Calculated properties

r²SCAN molecular dynamics gives one impact of a neutral 25 eV Cl atom on bare Ru(0001) (incident along the normal, on a line that passes 0.77 Å from Ru at the top and 1.30 Å from Ru 2.0 Å below the top, slab at 0 K, depths below the host's highest atom, negative above it) (remark: one trajectory, not a mean) a distance from the projectile to its nearest atom (at 32.3 fs) of 1.78 Å, a distance from the projectile to its nearest atom (at 40.8 fs) of 2.03 Å, a distance from the projectile to its nearest atom (at 48.3 fs) of 2.42 Å, a distance from the projectile to its nearest atom (at 55.7 fs) of 2.77 Å, a distance from the projectile to its nearest atom (at 63.2 fs) of 2.95 Å and a distance from the projectile to its nearest atom (at 70.9 fs) of 3.21 Å.
r²SCAN molecular dynamics predicts that one impact of a neutral 75 eV Ar atom on bare Mo(110) (incident along the normal, aimed at a point 0.1 Å from the middle of the widest gap between the top atoms, on a line that passes 1.56 Å from Mo at the top and 1.72 Å from Mo at the top, slab at 0 K, depths below the host's highest atom, negative above it) (remark: one trajectory, not a mean) has a distance from the projectile to its nearest atom (at 22.1 fs) of 1.67 Å, a distance from the projectile to its nearest atom (at 26.4 fs) of 1.61 Å, a distance from the projectile to its nearest atom (at 30.4 fs) of 1.31 Å, a distance from the projectile to its nearest atom (at 68.8 fs) of 2.51 Å, a distance from the projectile to its nearest atom (at 163.4 fs) of 2.57 Å and a distance from the projectile to its nearest atom (at 225.9 fs) of 3.10 Å.
r²SCAN molecular dynamics predicts that one impact of a neutral 25 eV Kr atom on clean W(110) (incident perpendicular to a 0 K slab, targeted 0.1 Å from the uppermost W atom, undeflected path passing 0.10 Å from a top W atom and 1.48 Å from one 2.1 Å below the top, depths positive below and negative above the uppermost host atom) (remark: one trajectory, not a mean) has a distance from the projectile to its nearest atom (at 61.9 fs) of 2.78 Å, a distance from the projectile to its nearest atom (at 79.8 fs) of 3.70 Å, a distance from the projectile to its nearest atom (at 97.1 fs) of 4.17 Å and a distance from the projectile to its nearest atom (at 114.2 fs) of 4.69 Å.
r²SCAN molecular dynamics predicts that one impact of a neutral 50 eV Ar atom on fluorinated (-111) surface of monoclinic HfO2, carrying 18.3 F per nm², after 4.6 exchanges per nm², each of an O for 2 F (target at 0 K, bombarded at normal incidence, line of incidence 0.85 Å from F (2.1 Å below the surface) and 1.61 Å from Hf (2.9 Å below), depth zero at the highest host atom, negative on the vacuum side) (remark: one trajectory, not a mean) has a distance from the projectile to its nearest atom (at 25.7 fs) of 1.49 Å, a distance from the projectile to its nearest atom (at 26.7 fs) of 1.50 Å, a distance from the projectile to its nearest atom (at 48.5 fs) of 1.99 Å, a distance from the projectile to its nearest atom (at 89 fs) of 2.08 Å, a distance from the projectile to its nearest atom (at 202.4 fs) of 2.96 Å and a distance from the projectile to its nearest atom (at 274.3 fs) of 3.46 Å.
r²SCAN molecular dynamics predicts that one impact of a neutral 75 eV Ar atom on (100) surface of silicon, initially bare with p(2×2) buckled dimers, after addition of 13.5 fluorine atoms per square nanometer (incident along the surface normal, impact point 0.1 Å from the centre of the widest gap among the topmost atoms, path 1.44 Å from F at 0.5 Å below the top and 0.89 Å from Si at 3.5 Å below the top, substrate at 0 K, depths relative to the highest host atom, positive downward) (remark: one trajectory, not a mean) has a distance from the projectile to its nearest atom (at 21.5 fs) of 1.90 Å, a distance from the projectile to its nearest atom (at 25.1 fs) of 2.08 Å, a distance from the projectile to its nearest atom (at 32 fs) of 1.29 Å, a distance from the projectile to its nearest atom (at 49.4 fs) of 2.23 Å, a distance from the projectile to its nearest atom (at 166.3 fs) of 2.81 Å and a distance from the projectile to its nearest atom (at 343.3 fs) of 2.83 Å.
r²SCAN molecular dynamics gives one impact of a neutral 15 eV Ar atom on bare amorphous Al2O3 (incident along the normal, aimed at a point 0.1 Å from the highest atom, which is O, on a line that passes 0.10 Å from O at the top and 1.49 Å from Al 0.5 Å below the top, slab at 0 K, depths below the host's highest atom, negative above it) (remark: one trajectory, not a mean; a learned potential made the glass) a distance from the projectile to its nearest atom (at 1.3 fs) of 3.34 Å, a distance from the projectile to its nearest atom (at 8.9 fs) of 2.69 Å, a distance from the projectile to its nearest atom (at 16.7 fs) of 2.08 Å, a distance from the projectile to its nearest atom (at 23.8 fs) of 1.78 Å, a distance from the projectile to its nearest atom (at 27.8 fs) of 1.84 Å and a distance from the projectile to its nearest atom (at 56.1 fs) of 2.27 Å.
r²SCAN molecular dynamics gives one impact of a neutral 15 eV Ar atom on restructured variant of non-crystalline Si3N4 carrying both NH and F (incident along the surface normal, aim point 0.1 Å from the topmost Si, trajectory 0.69 Å from F (0.6 Å above the top) and 0.10 Å from Si (0.8 Å below the top), T = 0 K, depth measured down from the topmost host atom (negative above)) (remark: one trajectory, not a mean; a learned potential made the glass) a distance from the projectile to its nearest atom (at 58.3 fs) of 2.22 Å, a distance from the projectile to its nearest atom (at 88.3 fs) of 2.63 Å, a distance from the projectile to its nearest atom (at 110.8 fs) of 2.82 Å, a distance from the projectile to its nearest atom (at 131.8 fs) of 2.72 Å, a distance from the projectile to its nearest atom (at 173.8 fs) of 3.11 Å and a distance from the projectile to its nearest atom (at 194.8 fs) of 3.41 Å.
r²SCAN molecular dynamics gives one impact of a neutral 25 eV Ar atom on initially bare TiN(100), after 5.6 exchanges per nm² of N for O (at normal incidence, aim 0.1 Å from the highest Ti, passing 0.10 Å from Ti 0.2 Å beneath the top and 1.94 Å from N at the top, slab at T = 0 K, depths relative to the highest host atom (positive below, negative above)) (remark: one trajectory, not a mean) a distance from the projectile to its nearest atom (at 1.2 fs) of 4.26 Å, a distance from the projectile to its nearest atom (at 7.1 fs) of 3.61 Å, a distance from the projectile to its nearest atom (at 13 fs) of 2.96 Å, a distance from the projectile to its nearest atom (at 18.9 fs) of 2.31 Å, a distance from the projectile to its nearest atom (at 24.9 fs) of 1.72 Å and a distance from the projectile to its nearest atom (at 28.7 fs) of 1.52 Å.
r²SCAN molecular dynamics gives one impact of a neutral 50 eV Ar atom on clean Cu(111) (θi = 55° from the normal, impact parameters b1 = 1.26 Å and b2 = 0.38 Å (both top-layer Cu), Ts = 0 K, depth = 0 at the topmost host atom, negative above) (remark: one trajectory, not a mean) a distance from the projectile to its nearest atom (at 0.8 fs) of 3.99 Å, a distance from the projectile to its nearest atom (at 5 fs) of 3.55 Å, a distance from the projectile to its nearest atom (at 9.2 fs) of 3.18 Å, a distance from the projectile to its nearest atom (at 13.4 fs) of 2.90 Å, a distance from the projectile to its nearest atom (at 17.6 fs) of 2.63 Å and a distance from the projectile to its nearest atom (at 21.8 fs) of 2.09 Å.
r²SCAN molecular dynamics predicts that one impact of a neutral 50 eV Ar atom on rearranged amorphous SiO2 with F (incident at 30° from the normal, on a line that passes 1.22 Å from F at the top and 0.88 Å from O 3.1 Å below the top, slab at 0 K, depths below the host's highest atom, negative above it) (remark: one trajectory, not a mean; a learned potential made the glass) has a distance from the projectile to its nearest atom (at 199 fs) of 3.76 Å.